We ran rev-vdW-DF2 on SiH3N(CH3)2 adsorbed on Si-terminated NbSi2(10-12) precovered with 9.1 Cl per nm² (in-plane cell area 1.53 nm²) (remark: this method missed its lab check on clean surfaces; the surface itself rearranges; an adsorbed state may be short-lived; the layer has a lower arrangement that the search missed; the search may have missed a lower arrangement of the layer; may include a further rebuilding of the surface) and found that its adsorption energy (negative values indicate binding) is -0.48 eV.